## gas-phase reaction GaMe2(OAc) → GaMe2 + OAc
CCSD(T)//PBE0-D3(BJ) results
remark: not checked against measurements; the program warned about an electronic state
bond dissociation enthalpy at 298 K: 499.3 kJ/mol